DFT results

We ran LAK on the (1 0 0) surface plane of β-potassium tetrahydroborate (9.3 Å thick) and found that its electron affinity (EA) is 0.80 eV.
When the (0 1 0) surface plane of magnesium vanadium oxide MgVO3 [#63] (15.2 Å thick) is calculated with DFT (LDA), the electron affinity (EA) is 4.04 eV.
When the (0 0 1) surface plane of yttrium copper sulfide YCuS2 [#19] (12.4 Å thick) is calculated with r2SCAN+D3(BJ)-ATM, the electron affinity (EA) is 4.25 eV.
We ran GAM on the (11-20) surface of RbCaCO3F [P-6m2] (7.7 Å film) and found that its electron affinity (EA) is 1.70 eV.
We ran hybrid DFT (HSE06) on the (10-10) surface plane of MgZnSSe [#186] (3.5 Å thick) and found that its electron affinity (EA) is 2.71 eV.
We ran SOGGA on the (1 0 0) surface plane of copper indium disulfide [#62] (12.8 Å thick) and found that its electron affinity (EA) is 4.84 eV. As measured, CuInS2 (chalcopyrite, I-42d) has an electron affinity of 4.04 eV.
We ran SCAN+rVV10 on the (1 0 0) surface plane of In2AlPAs2 [#119] (6.2 Å thick) and found that its electron affinity (EA) is 4.68 eV.
When the (11-20) surface plane of Cd3Zn2SSe4 [#160] (6.2 Å thick) is calculated with hybrid DFT (HSE06), the electron affinity (EA) is 3.72 eV.
When the (11-20) surface plane of InAlAsSb [#156] (10.8 Å thick) is calculated with WC, the electron affinity (EA) is 3.81 eV.
When the (010) surface of MgLa2RhO6 [P21/c] (11.2 Å film) is calculated with DFT (r2SCAN), the electron affinity (EA) is 5.10 eV.
We ran hybrid DFT (HSE06) on the (1 1 0) surface plane of Cd2SSe [#122] (8.4 Å thick) and found that its electron affinity (EA) is 4.01 eV.
We ran hybrid DFT (HSE06) on the (0001) surface of Bi2Se3 [R-3c] (9.7 Å film) and found that its electron affinity (EA) is 3.74 eV.
We ran DFT (r2SCAN) on the (0 1 0) surface plane of lithium aluminum diselenide [#33] (12.4 Å thick) and found that its electron affinity (EA) is 2.95 eV.
When the (10-11) surface of alpha-quartz GeO2 [P3121] (6.9 Å film) is calculated with HISS, the electron affinity (EA) is 5.23 eV.
When the (1 0 1) surface plane of RaZnPF [#129] (7.6 Å thick) is calculated with hybrid DFT (HSE06), the electron affinity (EA) is 2.64 eV.
When a (110) film of Cs2In2As2S (thickness ≈ 12 Å, indices referred to the ordered cell, Tl substituted for the outermost Cs) is calculated with DFT (r2SCAN), the electron affinity (EA) is 3.36 eV.
We ran PBEsol+SOC on the (0 0 1) surface plane of potassium palladium telluride K2Pd3Te4 [#69] (13.5 Å thick) and found that its electron affinity (EA) is 3.09 eV.
We ran DFT (r2SCAN) on neutral V_O (next to 1 Cr and 2 Pd) in a sheet of chromium palladium oxide CrPd2O6 (27 atoms per supercell) (remark: doubtful: the run may have ended in a false, metastable or unconverged electronic or spin state) and found that its electron affinity (EA) is 7.30 eV.
When the (0 1 0) surface plane of NaPSe3 [#12] (7.7 Å thick) is calculated with GAM, the electron affinity (EA) is 3.12 eV.
We ran rVV10 on a sheet of La2SeF2Cl2 [R-3m] (2 layers) and found that its electron affinity (EA) is 4.27 eV.
When the (1 0 0) surface plane of Cd3Zn3S4Se2 [#5] (6.0 Å thick) is calculated with DFT (LDA), the electron affinity (EA) is 4.12 eV.
We ran DFT (PBEsol) on the (001) surface of CaCoF4 [I41/a] (10.9 Å film) and found that its electron affinity (EA) is 4.44 eV.
When a (100) film of cesium rubidium iodide Cs3Rb2I5 (≈8-Å-thick layer, film plane {211} in the underlying cubic frame, outermost Cs exchanged for Na) is calculated with DFT (r2SCAN), the electron affinity (EA) is 1.66 eV.
When the (1 0 0) surface plane of TlSe-type KInS2 (15.4 Å thick) is calculated with DFT (r2SCAN), the electron affinity (EA) is 3.49 eV.
When the (1 1 0) surface plane of intermetallic LiZrRhPb [#216] (9.2 Å thick) is calculated with DFT (r2SCAN), the electron affinity (EA) is 2.99 eV.
We ran HSE12 on a sheet of HfS2Br2 [#12] (1L) and found that its electron affinity (EA) is 3.88 eV.
When a sheet of Sb2SSe2 [#160] (3 monolayers) is calculated with r2SCAN+rVV10 (remark: doubtful), the electron affinity (EA) is 5.70 eV.
We ran r2SCAN+D3(BJ)-ATM on the (11-20) surface of MgCdS2 [R3m] (8.1 Å film) and found that its electron affinity (EA) is 3.63 eV.
When the (11-20) surface of YbAgBi [P63mc] (9.6 Å film) is calculated with EV93 (remark: 4f levels left out), the electron affinity (EA) is 3.26 eV.
When the (0 1 0) surface plane of MgCd4Se2Te3 [#8] (4.5 Å thick) is calculated with PBEsol+D3(BJ), the electron affinity (EA) is 3.23 eV.
When the (0 1 0) surface plane of strontium uranium copper sulfide Sr2UCu2S5 [#12] (5.9 Å thick) is calculated with hybrid DFT (HSE06) (remark: doubtful), the electron affinity (EA) is 3.49 eV.
When the (110) surface of CdF2 [P42/mnm] (7.2 Å film) is calculated with WC, the electron affinity (EA) is 5.52 eV. As measured, CdF2 (fluorite, Fm-3m) has an electron affinity of 4 eV (single crystal, photoemission yield).